r2SCAN+D4 run on PH4Cl (P63mc) finished: theoretical E_gap = 4.28 eV
HSEsol run on Rb2WO4 (C2/m) finished: theoretical E_gap = 6.14 eV
DFT-r2SCAN run on monoclinic AlNbO4 finished: theoretical E_gap = 4.04 eV
G0W0 with spin-orbit coupling run on TlAgHgTeSe (Cmc21) finished: theoretical E_gap = 1.44 eV